## Th8In (I4/mmm, no. 139)
r2SCAN results
resistivity × MFP, worst axis: 12.1 ×10⁻¹⁶ Ω m²

## ZrAgIn (P63/mmc, no. 194)
r2SCAN results
ε_2 at 3 eV excluding the intraband (Drude) term: 11
ε_2 at 5 eV excluding the intraband (Drude) term: 13